First-principles data

BLYP gives ordered Mg₀.₂₅Cd₀.₇₅Se₀.₇₅Te₀.₂₅ in Amm2, No. 38 (in the unit cell of MgZn₃Se₃Te) (remark: doubtful: a control may not isolate what it is meant to, or may not be quite as described) an effective mass of electrons of 0.11 m_0.